DFT results

* Al$_{2}$Ga$_{2}$As$_{3}$Sb (C2): HISS bulk elastic modulus 74 GPa